First-principles data

Task: estimate the HSE06+D3(BJ) result for tantalum niobium molybdenum sulfide (TaNb2MoS8) (No. 187).
Answer: N(E) within ~0.4 eV of E_F 0.197 states/eV per atom, spin polarization near the Fermi level -60.21 % and largest on-site spin moment 0.561 Bohr magnetons

Q: What does HSE06 give for Mn incorporated on the Cu sublattice (Mn_Cu) (site 1 of 2) in kesterite CZGeS (substitution level 1/8) (remark: doubtful: it includes the strain energy of another functional's geometry)?
A: The substitution energy is 0.36 eV.

Q: What does WC give for Na incorporated on the vanadium sublattice (Na_V) in hexagonal vanadium diboride (substitution level 1/8) (remark: doubtful: it includes the strain energy of another functional's geometry)?
A: The substitution energy is 3.75 eV.

Q: What does mBEEF give for a neutral Li interstitial in Ge2Si (P21) (24-atom cell, Si-rich) (remark: doubtful: it includes the strain energy of another functional's geometry)?
A: The defect formation energy is 0.50 eV.

Task: estimate the MACE-MPA-0 (machine-learned potential) result for vanadium incorporated on the In sublattice in CuAl2-type AgIn2 (substitution level 1/16).
Answer: substitution energy 1.42 eV

Task: estimate the PBEsol result for Mg incorporated on the Ag sublattice (Mg_Ag) in lanthanum silver antimonide (La5Ag2Sb) (No. 140) (substitution level 1/8).
Answer: N(E) within ~0.4 eV of E_F 1.294 states/eV per atom

Task: estimate the HSE06 result for a neutral vacancy on the Si sublattice (V_Si) in barium gold silicide (BaAu3Si) (No. 146) (35-atom cell, μ_i = μ_i(pure element)) (remark: doubtful: it includes the strain energy of another functional's geometry).
Answer: defect formation energy 1.38 eV

Task: estimate the r2SCAN result for Pd substituting for Co in Nb3Mo3CoAl (R3) (1 in 4).
Answer: substitution energy -0.35 eV

Q: What does PBEsol give for a neutral vacancy on the Ba sublattice (V_Ba) (site 2 of 2) in barium palladium telluride (BaPdTe) (No. 187) (36-atom cell, μ_i = μ_i(pure element))?
A: The defect formation energy is 3.54 eV.

Q: What does GW (G₀W₀@r²SCAN) give for Li3ClI2 (No. 44)?
A: The theoretical widest band gap in the vicinity of the Fermi level is 6.460 eV and the theoretical E_LUMO − E_HOMO is 6.460 eV.

Task: estimate the HLE16 result for a sheet of AgC4N3 (Ima2) (1 layer).
Answer: EA 3.70 eV

Task: estimate the r²SCAN+D4 result for Cl incorporated on the Se sublattice (Cl_Se) (site 3 of 4) in MgCd5Se4Te2 (No. 156) (substitution level 1/12).
Answer: substitution energy 0.66 eV